DFT results

RPBE + transition-state theory with a kT/h prefactor run on undercoordinated Si atom with three O neighbours near the interface of 4H-SiC/SiO2 on the polar faces of the 4H-SiC, 4.6 Å into the amorphous SiO2 from interface 1, the Si face, (0001), of 4H-SiC against SiO2, total charge 0, reaction: Si-H + NH3 → Si-NH2 + H2 (remark: one path at one site in one model; an end point may not be fully relaxed; not checked against measurements) finished: log10 of the backward rate constant in s⁻¹, including ZPE correction, at 125 °C = -17.4, log10 of the backward rate constant in s⁻¹, including ZPE correction, at 400 °C = -4.8
RPBE + transition-state theory with a kT/h prefactor run on a Ga dangling bond (backed by two As and one O) near the interface of Al2O3 on cation-terminated In0.5Ga0.5As(001), 0.5 Å into the In0.5Ga0.5As from interface 2, the lower cation-terminated (001) face of In0.5Ga0.5As against Al2O3, total charge 0, reaction: Ga-H + HF → Ga-F + H2 (remark: one path at one site in one model; not checked against measurements) finished: log10 of the backward rate constant in s⁻¹, including ZPE correction, at 125 °C = 3.4, log10 of the backward rate constant in s⁻¹, including ZPE correction, at 400 °C = 7.5